Simulation summary

spinel Si3N4 was studied in PET-OMAD-S+D3(BJ) (machine-learned potential), where its energy difference ΔE with respect to the P63/m phase equals 20.00 meV per atom.